* amorphous InGaZnO_x (In/Ga/Zn molar ratio 2/1/2), O atom (bonded to 2 In and 2 Zn; 2.62 Å from the defect) at an O vacancy with one H 2.2 Å away (charge -1; as H on metal; the missing O was bonded to 3 In and 1 Ga; the metals nearest to the vacant site are Ga at 1.6 Å, In at 2.2 Å, In at 2.5 Å, In at 2.5 Å and Ga at 3.4 Å): HSE06 on r2SCAN geometries (remark: such values missed their lab check; a learned potential made the glass; it may ionize in a larger cell; metals trap two of the electrons, and in HSE06 such forms are almost never as stable as charge +1) electric quadrupole coupling constant C_Q of the O-17 nucleus 2.41 MHz
* amorphous In-Ga oxide (In:Ga = 3:1), O atom (bonded to 3 In and 1 Ga; 3.03 Å from the defect) at an O vacancy (charge +2; the missing O was bonded to 2 In and 1 Ga; nearest metals Ga at 2.3 Å, In at 2.5 Å, In at 2.5 Å, Ga at 2.6 Å and In at 2.9 Å): r2SCAN meta-GGA (remark: such values missed their lab check; a learned potential made the glass) electric quadrupole coupling constant C_Q of the O-17 nucleus -3.58 MHz, asymmetry parameter η of the electric field gradient tensor 0.78
* amorphous InZnO_x (In/Zn = 1/3), O atom (bonded to 2 In and 2 Zn; 3.19 Å from the defect) at two interstitial H from a split H2 (charge 0; as one H on metal and a hydroxyl; the metals nearest to either H are Zn at 1.6 Å, Zn at 2.3 Å, Zn at 2.4 Å, Zn at 2.4 Å and Zn at 2.6 Å): r2SCAN meta-GGA (remark: such values missed their lab check; a learned potential made the glass) electric quadrupole coupling constant C_Q of the O-17 nucleus 1.44 MHz, asymmetry parameter η of the electric field gradient tensor 0.68
* amorphous GaZnO_x (Ga/Zn = 2/1), O atom (bonded to 2 Ga and 1 Zn; 3.02 Å from the defect) at an O vacancy holding one H (charge -1; as H on metal; the missing O was bonded to 2 Ga and 1 Zn; nearest metals Ga at 1.6 Å, Zn at 1.8 Å, Ga at 3.1 Å, Zn at 3.4 Å and Ga at 3.5 Å): HSE06 on r2SCAN geometries (remark: such values missed their lab check; a learned potential made the glass; metals trap two of the electrons) electric quadrupole coupling constant C_Q of the O-17 nucleus 3.01 MHz
* amorphous InGaO_x (In/Ga = 2/1), O atom (bonded to 2 In and 1 Ga; 2.45 Å from the defect) at an O vacancy holding one H (charge +1; as H on metal; the missing O was bonded to 2 In and 2 Ga; nearest metals Ga at 2.0 Å, In at 2.0 Å, In at 2.2 Å, Ga at 2.5 Å and Ga at 3.7 Å): LAK on r2SCAN geometries (remark: such values missed their lab check; a learned potential made the glass) electric quadrupole coupling constant C_Q of the O-17 nucleus 4.25 MHz
* amorphous In-Ga-Zn oxide (In:Ga:Zn = 2:1:3), O atom (bonded to 2 In and 2 Zn; 2.98 Å from the defect) at an O vacancy holding one H (charge +1; as H on metal; the missing O was bonded to 4 In; nearest metals In at 2.1 Å, In at 2.2 Å, In at 2.4 Å, In at 2.7 Å and Zn at 3.0 Å): LAK on r2SCAN geometries (remark: such values missed their lab check; a learned potential made the glass) electric quadrupole coupling constant C_Q of the O-17 nucleus 2.70 MHz
* amorphous InGaZnO_x (In/Ga/Zn molar ratio 3/1/2), O atom (bonded to 3 In and 1 Ga; 3.08 Å from the defect) at an O vacancy holding two H (charge +2; as one H on metal and a hydroxyl; the missing O was bonded to 1 In and 2 Zn; nearest metals Zn at 1.9 Å, Zn at 2.0 Å, In at 2.1 Å, In at 3.3 Å and Ga at 3.4 Å): r2SCAN meta-GGA (remark: such values missed their lab check; a learned potential made the glass) electric quadrupole coupling constant C_Q of the O-17 nucleus 3.46 MHz, asymmetry parameter η of the electric field gradient tensor 0.38
* amorphous InGaZnO_x (In/Ga/Zn molar ratio 3/2/1), O atom (bonded to 2 Ga and 1 Zn at 1.84 to 2.00 Å), defect-free, quenched sample 8: HSE06 on r2SCAN geometries (remark: such values missed their lab check; a learned potential made the glass) electric quadrupole coupling constant C_Q of the O-17 nucleus 5.95 MHz
* amorphous Ga2O3 (a-Ga2O3), O atom (bonded to 3 Ga at 1.80 to 1.90 Å), defect-free, quenched sample 5: r2SCAN meta-GGA (remark: such values missed their lab check; a learned potential made the glass) electric quadrupole coupling constant C_Q of the O-17 nucleus 4.09 MHz, asymmetry parameter η of the electric field gradient tensor 0.60
* amorphous InZnO_x (In/Zn = 5/1), O atom (bonded to 4 In; 3.42 Å from the defect) at interstitial H (charge -1; as H on metal; nearest metals In at 1.8 Å, In at 2.1 Å, In at 2.8 Å, In at 3.1 Å and In at 3.2 Å): HSE06 on r2SCAN geometries (remark: such values missed their lab check; a learned potential made the glass; usually not the lowest form at this charge) electric quadrupole coupling constant C_Q of the O-17 nucleus 1.51 MHz
* amorphous InGaZnO_x (In/Ga/Zn molar ratio 1/4/1), O atom (bonded to 3 In and 1 Ga; 2.66 Å from the defect) at interstitial H (charge -1; as H on metal; nearest metals Ga at 1.6 Å, Ga at 1.6 Å, Ga at 2.5 Å, Ga at 3.1 Å and Ga at 3.3 Å): r2SCAN meta-GGA (remark: such values missed their lab check; a learned potential made the glass; usually not the lowest form at this charge; includes a lasting rearrangement of the glass) electric quadrupole coupling constant C_Q of the O-17 nucleus 2.06 MHz, asymmetry parameter η of the electric field gradient tensor 0.48
* amorphous InGaZnO_x (In/Ga/Zn molar ratio 1/2/1), O atom (bonded to 1 In, 1 Ga and 2 Zn at 1.88 to 2.37 Å), defect-free, quenched sample 5: HSE06 on r2SCAN geometries (remark: such values missed their lab check; a learned potential made the glass) electric quadrupole coupling constant C_Q of the O-17 nucleus -2.65 MHz